Computed values

[ωB97X-D3(BJ)] gaseous V(iPr)Cl3⁻, triplet, anion of: trichloro(isopropyl)vanadium: zero-point energy correction = 2.610 eV
[RPBE//r2SCAN+rVV10] clean surface of amorphous InGaZnO4 following hydrogen adsorption to a coverage of 12.0 atoms/nm², reaction 1/2 H2(g) → H(surface), 1.16 nm² cell (remark: not checked against measurements; a rebuilt layer, which a real surface needn't reach; one patch of a glass that a learned potential made): avg. reaction energy, zero to current coverage = -0.29 eV, incremental reaction energy, averaged from 6.9 per nm² up to this coverage = -0.13 eV
[DLPNO-CCSD(T)/CBS//B3LYP-D4 plus ωB97M-V/SMD solvation with no outer waters] formation of [Pb(NH3)6]²⁺ from [Pb(NH3)5]²⁺ and NH3 in water (remark: the same calculation in ωB97M-V/SMD missed its lab check; the method's mean absolute error on like measurements is 9.5 log units): binding constant expressed as log10 K at 25 °C = -3.0
[ωB97M-V//ωB97X-D3(BJ)] gas-phase dissociative electron attachment e⁻ + InH2(NMe3) → InH(NMe3)⁻ (as loosely held pieces) + H (remark: not checked against measurements): E_th (thermochemical, 0 K) = 1.83 eV
[ωB97M-V/SMD//B3LYP-D4] aqueous reaction HF + H4O6Si4 (SMILES O1[SiH]2O[SiH]3O[SiH]1O[SiH](O2)O3) → H5FO6Si4 (SMILES O[SiH]1O[SiH]2O[SiH](F)O[SiH](O1)O2), undissociated molecules at 1 mol/L in pure water, no explicit solvent (remark: checked against only a few measurements; the continuum hydrates HF too weakly): Gibbs free energy change for the reaction at 25 °C = -80.1 kJ/mol, Δ_rE (electronic) = -110.4 kJ/mol
[PBE0-D3(BJ)/SMD//B3LYP-D4] aqueous cleavage of the Sn-O bond of Sn(OH)3-OGa(OH)2(H2O) (a cluster model of an oxide of In, Ga, Zn or Sn, such as IGZO or ITO) by OH⁻, 3 further explicit waters, etchant at 1 mol/L, hydrolysis (remark: this method missed its lab check; includes the metal's uptake of water; the metal may hold too few waters; forms with a further bridge, which can be much lower, were left out): free energy of the pre-reaction complex with respect to the isolated reactants at 25 °C = -106.2 kJ/mol, Gibbs energy of the activated complex for tin–oxygen bond rupture minus that of the isolated reactants at 25 °C = -63.6 kJ/mol, G(product complex) − G(separated reactants) at 25 °C = -89.0 kJ/mol
[transition-state theory with Eckart tunneling on r2SCAN-D4//ωB97X-D3(BJ)] homogeneous gas-phase silylation step GeH4 + Si2H6 → GeH3SiH3 + SiH4 (remark: not checked against measurements): log10 k at 100 °C (high-pressure limit, k in cm³ molecule⁻¹ s⁻¹) = -52.1, log10 k at 200 °C (high-pressure limit, k in cm³ molecule⁻¹ s⁻¹) = -43.7, log10 k at 300 °C (high-pressure limit, k in cm³ molecule⁻¹ s⁻¹) = -38.1, log10 k at 400 °C (high-pressure limit, k in cm³ molecule⁻¹ s⁻¹) = -34.2
[r2SCAN + spin-orbit coupling] LiIr (P-6m2, no. 187), r2SCAN structure: average Fermi velocity = 6.45 ×10⁵ m/s
[RPBE//rev-vdW-DF2] reaction Al(acac)(CH3)* → Al(CH3)* + acac* on Rh(211), acac: acetylacetonate (remark: DFT didn't follow the whole path): activation energy from the adsorbed reactant = 1.17 eV
[rev-vdW-DF2] surface reaction Ta(CH3)Cl_ads → TaCl_ads + CH3_ads on Al3Ta(110), Al termination (remark: the saddle has no imaginary mode on a rigid slab): breaking Ta-C bond distance at the TS = 3.33 Å, Q_ads^TS (Bader, net) = -1.54 e, ZPE(TS) − ZPE(reactant state) = 0.00 eV
[r²SCAN] Co (Fm-3m, no. 225), complex of two manganese atoms replacing two cobalt atoms, 108-site supercell, 4.98 Å apart, on lattice sites 4.97 Å apart, sharing 1 host neighbour, parallel moments: excess relaxation volume of the pair over the two separated defects combined = 0.1 Å3, greatest distance moved by a host atom = 0.04 Å, Mn Bader charge = 0.49 e, closest Mn-Co contact = 2.49 Å, displacement of Mn from the ideal lattice site = 0.00 Å
[r²SCAN] GaN (P6_3mc, no. 186), wurtzite structure, in shear on (10-10) along [-12-10], other stresses relaxed: Cauchy shear stress at 21% shear strain = 19.0 GPa, Cauchy shear stress at 24.5% shear strain = 20.3 GPa, Cauchy shear stress at 28% shear strain = 20.7 GPa, Cauchy shear stress at 31.5% shear strain = 20.2 GPa